Computed values

AcO6ScW (P-31c); r2SCAN meta-GGA; formation energy relative to the convex hull 34 meV atom⁻¹; cohesive energy 6.87 eV per atom; D_calc 7.01 g/cm³; spin-orbit-corrected formation energy per atom -3.244 eV per atom
Cu2O5Pt (C2/c); r2SCAN+U; Drude plasma frequency 0.38 eV; Fermi-surface rms average of vF 0.81 ×10⁵ m/s; ρ0λ product 290 ×10⁻¹⁶ Ω m²; smallest intraband plasma frequency 0.27 eV; ħω_p (max) 0.49 eV; ρ0λ along the best axis 187 ×10⁻¹⁶ Ω m²
Na2CuP2O7 (C2/c); r2SCAN+U; principal component of the electric field gradient at the sodium site -1.02 ×10²¹ V/m²; EFG asymmetry (Na) 0.70; modulus of the sodium nuclear quadrupole coupling e²Qq/h 2.57 MHz; max. NQR freq. (Na) 1.39 MHz; principal component of the electric field gradient at the copper site -10.4 ×10²¹ V/m²; EFG asymmetry (Cu) 0.13
Ca3LaO6Rh (R-3c); r2SCAN meta-GGA; effective mass of conduction electrons within the a–b plane 4.3 m_0; c-axis electron effective mass 3.8 m_0
Br8Ga2PbU (P2/m); HSE06 hybrid DFT; calculated E_gap 2.09 eV
BaPuCl4 (C2/c); r2SCAN+rVV10; site-projected magnetic moment of Pu 5.38 μ_B
BeLi4O3 (Cc); r2SCAN meta-GGA; O 2p orbital occupancy per atom 5.3; VBM-referenced center of mass of the occupied O 2p partial DOS -1.49 eV
NaSc(SO4)2 (C2/m); r2SCAN meta-GGA; formation energy relative to the convex hull 1 meV atom⁻¹; cohesive energy 4.98 eV per atom; D_calc 2.75 g/cm³
Au2BaGa5 (Immm); r2SCAN meta-GGA; CIELAB lightness L* 84; CIELAB a* 0.00; CIE 1976 b* coordinate -1; colour coordinate C* (CIELAB) 1
La4Co3RuSi4 (P-4m2); r2SCAN meta-GGA; density of states at the Fermi level 0.36 per eV per atom
MgCu4Si2 (R-3m); r2SCAN meta-GGA; principal component of the electric field gradient at the magnesium site -0.60 ×10²¹ V/m²; EFG asymmetry (Mg) 0.00; modulus of the magnesium nuclear quadrupole coupling e²Qq/h 2.87 MHz; max. NQR freq. (Mg) 0.862 MHz; principal component of the electric field gradient at the silicon site 2.26 ×10²¹ V/m²; EFG asymmetry (Si) 0.00
In3Sr3Zn8 (Immm); r2SCAN meta-GGA; elastic shear modulus 27.4 GPa; E-modulus 69.5 GPa; Poisson's ratio 0.27; D_calc 6.11 g/cm³; bulk modulus −V(∂P/∂V) 50.0 GPa; universal anisotropy index A^U 0.85